Computed values

HSE06 gives a lanthanum substitutional on strontium (La_Sr) in orthorhombic Sr2Cu4GeAs3 [C222] (1 in 6) (remark: doubtful: it includes the strain energy of another functional's geometry) an energy of substitution of -1.21 eV.
PBEsol predicts that a manganese substitutional on chromium (Mn_Cr) (next to 8 Cr) in rhombohedral V3Cr4 intermetallic [R-3] (1 in 16) has an energy of substitution of -0.24 eV.
OFR2 gives an indium substitutional on tin (In_Sn) in tetragonal YRh2Sn intermetallic [I4/mmm] (1 in 8) (remark: doubtful: it includes the strain energy of another functional's geometry) an energy of substitution of 0.08 eV.
PBEsol predicts that an yttrium substitutional on hafnium (Y_Hf) in cubic ordered Hf0.5Zr0.5Zn2 [F-43m] (1 in 4) has an energy of substitution of -0.06 eV.